Formula  Symmetry  Theory  Result
Pt4La4Ca  I4/m, #87  r²SCAN  bare conduction-electron plasma energy E_p 3.42 eV; smallest principal Drude plasma energy ħω_p 2.95 eV; ħω of the lowest plasmon 11.24 eV; LSPR quality factor −ε′/ε″ (λ = 633 nm) 0.67; fraction of incident sunlight absorbed by an opaque specimen 45 %; luminous transmittance of a 10 nm thick film 49 %
PdAg4Au5  P4/mmm  r²SCAN  bare conduction-electron plasma energy E_p 7.66 eV; smallest principal Drude plasma energy ħω_p 6.87 eV; LSPR quality factor −ε′/ε″ (λ = 633 nm) 1.6; fraction of incident sunlight absorbed by an opaque specimen 23 %; luminous transmittance of a 10 nm thick film 45 %; width of the hyperbolic region 0.00 eV
Nb4NiSi  I422  r²SCAN  bare conduction-electron plasma energy E_p 2.65 eV; ħω of the lowest plasmon 19.85 eV; fraction of incident sunlight absorbed by an opaque specimen 41 %; luminous transmittance of a 10 nm thick film 18 %; width of the hyperbolic region 0.00 eV; average interband dielectric loss factor ε″ over the 800–2500 nm band 51
SnIrCa4  C2/c, #15  r²SCAN  bare conduction-electron plasma energy E_p 1.97 eV; smallest principal Drude plasma energy ħω_p 1.81 eV; ħω of the lowest plasmon 10.71 eV; fraction of incident sunlight absorbed by an opaque specimen 52 %; luminous transmittance of a 10 nm thick film 33 %; width of the hyperbolic region 0.00 eV